L12 Pd3La(111) surface by the study of adsorption in HSE06+D4 (starting from r2SCAN's structures) → adsorption energy of H by HSE06+D4 -1.02 eV, adsorption energy of CO by HSE06+D4 -1.66 eV, adsorption energy of H less that of CO by HSE06+D4 0.64 eV
Ga4Pd6La(20-21) surface [No. 187] by the study of adsorption in HSE06+D4 (starting from r2SCAN's structures) → adsorption energy of H by HSE06+D4 -0.69 eV, adsorption energy of CO by HSE06+D4 -1.64 eV, adsorption energy of H less that of CO by HSE06+D4 0.95 eV
CoFeSi2(100) surface [No. 4] by the study of adsorption in HSE06+D4 (starting from r2SCAN's structures) → adsorption energy of H by HSE06+D4 -0.69 eV
MnK6Sb5S12(001) surface [No. 5], slab: large by the study of adsorption in HSE06+D4 (starting from r2SCAN+rVV10's structures) → adsorption energy of H by HSE06+D4 -0.38 eV